DFT results

transition-state theory on HSE06-D3(BJ)//r2SCAN+rVV10 predicts that the reaction [C2H3O2]* + MoO2Cl2 → Cl* + [C2H3O2]MoO2Cl* at a full inhibitor layer of acetic acid (bound by AcOH + OH* → C2H3O2* + H2O; 5.7 per nm²) on wurtzite CoO(0001) with 5.7 bridging OH per nm² (a model of cobalt's native oxide) (1.40 nm² cell, gas at 10 Pa) (remark: not checked against measurements; from a constrained structure, not a true saddle; its electronic state is in doubt; with estimated vibrations) has a log10 of the forward turnover frequency in s⁻¹ at 400 °C, neglecting the reverse reaction of 2.9.
harmonic transition-state theory on RPBE//rev-vdW-DF2 predicts that the reaction cyclo[C(CH2CH3)(SiCl3)CHCHCHCH]* → cyclo[C(CH2CH3)(SiCl2)CHCHCHCH]* + Cl* on Ru/Si-terminated CsCl-type RuSi(110) (remark: the reactant is unbound in this method, so this means little) has a decadic logarithm of the forward rate coefficient in s⁻¹ at 200 °C of -0.3, a decadic logarithm of the forward rate coefficient in s⁻¹ at 300 °C of 1.8 and a decadic logarithm of the forward rate coefficient in s⁻¹ at 400 °C of 3.2.
B2GP-PLYP-D3(BJ)//ωB97X-D3(BJ) gives the gas-phase dissociative electron attachment e⁻ + mmp → CH3OCH2C(O)CH3⁻ + CH3 (parent molecule: 1-methoxy-2-methyl-2-propoxyl radical) (remark: not checked against measurements) an Eth (thermochemical, 0 K) of 0.76 eV.
r²SCAN gives a Ga atom (with a share of the trapped electrons; neighbours O at 1.86, 1.88 and 2.18 Å; nearest metal Zn at 2.44 Å; 1.67 Å from the defect) at an O vacancy holding one H (charge -1; as H on metal; the missing O was bonded to 1 In, 1 Ga and 2 Zn; nearest metals Ga at 1.7 Å, Zn at 1.9 Å, In at 2.4 Å, Zn at 2.5 Å and Ga at 3.5 Å) in amorphous InGaZnO4 quenched at 3 K/ps (remark: such values missed their lab check; a learned potential made the glass; it may ionize in a larger cell; metals trap two of the electrons, and in HSE06 such forms are almost never as stable as charge +1) a C_Q (e²qQ/h) of ⁷¹Ga of 32.2 MHz and a quadrupole asymmetry parameter η of 0.57.
rev-vdW-DF2 predicts that the reaction CH3CH* → CH3* + CH* on W(110) (remark: this method missed its lab check) has an Ea from the adsorbed reactant of 0.90 eV.
r2SCAN-D4//ωB97X-D3(BJ) gives gaseous FeS (name: iron monosulfide) (remark: not checked against measurements; a ground state's spin is unsure) an AIE of 8.06 eV, an adiabatic electron affinity (AEA) of 1.73 eV and a vertical photodetachment energy of the anion of 1.84 eV.
r2SCAN-D4/SMD//B3LYP-D4 predicts that the aqueous cleavage of the Si-C bond of Si(OH)3-CH2NH2 (a cluster model of a low-k film, as made or after a plasma) by HF2⁻ (3 further explicit waters, etchant at 1 mol/L, associative path) (remark: this method missed its lab check; the change with temperature is unreliable; B3LYP-D4 and ωB97M-V disagree, so the saddle may be misplaced) has a log10 of the Eyring rate constant per bond (s⁻¹) at 80 °C and 1 M etchant of -3.3.
optB88-vdW//r2SCAN+rVV10 predicts that tricarbonyl(trimethylenemethane)ruthenium adsorbed on a full inhibitor layer of C6H6 (bound by C6H6 → C6H6*; 2.5 per nm²) on Ru (0001), bare (simulation cell cross-section 1.57 nm²) (remark: not checked against measurements) has an energy of molecular adsorption, with negative values meaning bound of -0.62 eV.
HSE06 on r2SCAN+rVV10 geometries predicts that antipolar orthorhombic (Pbca) ZrO2 with Ti on 6.25% of the cation sites (clamped to the polar phase's (001) plane at +2% biaxial strain, in its own lowest orientation, one quasi-random Zr30Ti2O64 cell) (remark: not checked against measurements) has a computed bandgap (counting any defect levels) of 4.60 eV.
ωB97M-V/SMD//B3LYP-D4 with no outer waters and a literature proton hydration energy gives the aqueous equilibrium [VO2F(OH)]⁻ ⇌ [VO3F]²⁻ + H⁺ (remark: this method missed its lab check; the method's mean absolute error on like measurements is 4.1 log units) a pK_a at 25 °C of 12.5 and a standard Gibbs free energy change for the reaction at 25 °C of 71.4 kJ/mol.
LDA gives wurtzite GaN with Be on 2.08% of the cation sites and O on 2.08% of the anion sites (stress-free, one quasi-random Ga47BeN47O cell) (remark: not checked against measurements) a low-frequency dielectric constant for E ⊥ c, clamped cell of 9.95 and a static dielectric tensor component ε33 at fixed strain of 10.75.
ωB97M-V/SMD//B3LYP-D4 gives the first intermediate (IM1) of the aqueous Si(NH2)3-NHCH3 + H3PO4 reaction (Si–N cleavage, SiCN cluster model) (3 further explicit waters, etchant at 1 mol/L, associative path; at this point: adduct) a Wiberg bond index (WBI) for the Si-N bond to the departing group of 0.45, an IAO partial charge of the central Si of 1.73 e, a leaving-nitrogen IAO charge of -0.62 e and a new-bond Si–O Wiberg index of 0.62.
B3LYP-D4/C-PCM gives Si–O bond cleavage in Si(OH)3-OSiH3 (a cluster model of SiO2) by HF together with H3O⁺ in aqueous solution (explicit solvation by 3 extra waters, 1 molar etchant in preassociated form, associative channel) (remark: this method missed its lab check) a ΔG at 25 °C from the lower to the upper of the two points defining the ωB97M-V barrier of 68.6 kJ/mol.
PBE0-D3(BJ) gives gaseous GaMeF2 a molecular dipole of 3.67 D, an orbital energy of the HOMO of -9.67 eV, a computed HOMO–LUMO gap of 8.56 eV, a zero point energy of 105.4 kJ/mol, a standard molar entropy at 298 K of 327 J/(mol K) and a harmonic frequency of the strongest IR band of 696 cm-1.
PBEsol + Kubo-Greenwood gives randomly placed Al vacancies in Al2Lu (Fd-3m) (5.9 per 100 lattice sites, or 9% of the Al sites, atoms at rest, averaged over directions) (remark: not checked against measurements) a ρ_res of 82.8 uOhm cm and a ρ_res/c (c = defect concentration) of 14 μΩ cm per % of sites.
r²SCAN predicts that an O atom (bonded to 2 In and 2 Ga at 2.00 to 2.19 Å) in amorphous oxide of In and Ga in the atomic ratio 2:1 (melt-quench model no. 2, without defects) (remark: such values missed their lab check; a learned potential made the glass) has a ¹⁷O C_Q of -2.52 MHz and a quadrupole asymmetry parameter η of 0.86.
ωB97M-V/C-PCM//B3LYP-D4 predicts that the aqueous cleavage of the Si-O bond of Si(OSi(OH)3)F2-OSi(OH)3 (a cluster model of SiO2) by HF with H3O⁺ (explicit solvation by 3 extra waters, 1 molar etchant in preassociated form, associative channel) (remark: this method missed its lab check) has an effective activation Gibbs energy at 25 °C (maximum rise above the lowest preceding minimum, reactants included) of 53.8 kJ/mol and a base-10 logarithm of the per-bond Eyring rate in s⁻¹ at 25 °C and a pre-associated etchant concentration of 1 mol L⁻¹ of 3.4.
HSE06 on r2SCAN+rVV10 geometries gives wurtzite-type GaN with calcium substituted on 4.17% and tantalum on 2.08% of the cation sites (cell relaxed to zero stress, single Ga45Ca2TaN48 SQS, lowest-energy polarization inversion path found with no imposed uniformity, 48 f.u.) a computed bandgap (at the transition state) of 2.81 eV.
a collision-limit estimate on r2SCAN-D4//PBE0-D3(BJ) gives the gas-phase reaction Ru(CO)3(tBu-dad) → Ru(CO)2(tBu-dad) + CO (tBu-dad: 1,4-di-tert-butyl-1,4-diazabutadiene) (remark: not checked against measurements; the functionals disagree widely; the program warned about an electronic state; a ground state's spin is unsure) a log10(k∞,max/s⁻¹) at 200 °C of -1.1, a log10(k∞,max/s⁻¹) at 300 °C of 2.3 and a log10(k∞,max/s⁻¹) at 400 °C of 4.7.
r²SCAN predicts that an O atom (bonded to 3 In and 1 Zn at 1.98 to 2.22 Å) in a-InGaZnO (In:Ga:Zn = 5:1:3) (melt-quench model no. 3, without defects) (remark: such values missed their lab check; a learned potential made the glass) has a ¹⁷O C_Q of 1.74 MHz and a quadrupole asymmetry parameter η of 0.56.
B2GP-PLYP-D3(BJ)//ωB97X-D3(BJ) predicts that the vapor-phase elimination of atomic H from Nb(O)H to give NbO (remark: not checked against measurements) has a 0 K bond dissociation energy of 2.66 eV.
CCSD(T)//ωB97X-D3(BJ) predicts that the gas-phase ion-pair formation e⁻ + SiCl(NHMe) → SiCl⁻ + NHMe⁺ (rearranged) + e⁻ (remark: not checked against measurements) has an Eth (thermochemical, 0 K) of 9.04 eV.
ωB97M(2)//PBE0-D3(BJ) gives the gas-phase reaction Al(C2H5)2I → Al(C2H5) + CH3CH2I (remark: not checked against measurements) a reaction enthalpy ΔrH at T = 298 K of 297.4 kJ/mol.
ωB97M-V//ωB97X-D3(BJ) predicts that the gas-phase dissociation SiCl3(NMe2) → SiCl3 + NMe2 (remark: not checked against measurements) has a 0 K bond dissociation energy of 4.21 eV.
RPBE on PBEsol geometries predicts that magnesium replacing aluminum at the 60-degree (1/2)⟨110⟩ dislocation in aluminium (Al) (Fm-3m) (b = 1/2⟨110⟩, line direction ⟨110⟩, slip plane (111), defect spacing of 8.5 Å along the line) (remark: the same calculation in r2SCAN missed its lab check) has a defect–dislocation binding energy, positive for attraction of 0.18 eV.
r2SCAN+rVV10 predicts that tricarbonyl(1,3-cyclohexadiene)ruthenium adsorbed on a full inhibitor layer of bis(dimethylamino)dimethylsilane (bound by SiMe2(NMe2)2 + H* → SiC4H12N* + C2H7N; 2.1 per nm²) on amorphous SiO2 surface with an OH density of 4.1 nm⁻² (simulation cell cross-section 1.45 nm²) (remark: not checked against measurements; one patch of a glass that a learned potential made; the slab has a lower form) has an energy of molecular adsorption, with negative values meaning bound of -0.74 eV.
RPBE on r2SCAN+rVV10 geometries predicts that one Ag atom on free-standing pristine monolayer 1T-HfS2 (remark: not checked against measurements; may not be converged) has a trans-sheet penetration energy barrier measured from the as-landed position of 3.36 eV.
PBEsol + Landauer transport predicts that sulfur as an impurity at the Σ = 11 (332) symmetrical tilt boundary about [1-10] in b.c.c. molybdenum (interstitial site, solute coverage 1.07 atoms/nm²) (remark: the same calculation in r2SCAN missed its lab check on pure metals' clean boundaries; may not be converged) has a segregation-induced change in GB specific resistance of -0.011 fΩ m², a RA of 0.874 fΩ m², an average electron reflection coefficient of 52.2 % and a Landauer conductance per unit area of 0.5966 ×10¹⁵ S/m².
r²SCAN predicts that the intrinsic stacking fault (ISF) on (111) in gallium monophosphide (GaP) (F-43m) (in-plane biaxial strain of −2% (negative = compressive), periodic array with 44 Å spacing) (remark: not checked against measurements; a shift away from the gap comes only from the repetition) has a computed band gap reduction of 0.006 eV, a ΔE_VBM (E_VBM minus that of the perfect crystal) of 0.022 eV and an E_CBM − E_CBM(perfect crystal) of 0.015 eV.
r²SCAN predicts that the gold interstitial in 4H-carborundum (M_tot = 1 μ_B at q = 0, M_tot = 0 μ_B at q = -1, metastable state at q = 0) (remark: one charge is never the lowest (negative U); such values missed their lab check) has a Franck–Condon shift dFC in charge state 0, from the geometry of charge state -1 of 0.45 eV, a Huang–Rhys factor for lattice relaxation after the charge-state change -1 → 0, evaluated in charge state 0 of 12, an accepting-mode phonon energy ħΩ for charge state 0, along the 0/-1 configuration coordinate of 33 meV, a Franck–Condon shift dFC in charge state -1, from the geometry of charge state 0 of 0.43 eV, a Huang–Rhys factor for lattice relaxation after the charge-state change 0 → -1, evaluated in charge state -1 of 10 and an accepting-mode phonon energy ħΩ for charge state -1, along the 0/-1 configuration coordinate of 35 meV.
ωB97M-V//r2SCAN+rVV10 gives butanal adsorbed on Si(100)-(2×1), with one Cl on each dimer atom (coverage 0.85 per nm², reacted: its O on 1 Si, 1 of its C on 1 Si, inserted into a surface bond, and in the surface 1 Si-Si bond opened) (remark: not checked against measurements; other products may be lower) an energy of reactive adsorption from the gas phase, negative for exothermic adsorption of -1.42 eV.
ωB97M-V//ωB97X-D3(BJ) predicts that the fragmentation of gaseous Lu(OH)3 into Lu(OH)2 and OH⁻ upon electron capture (remark: not checked against measurements) has an Eth (thermochemical, 0 K) of 3.48 eV.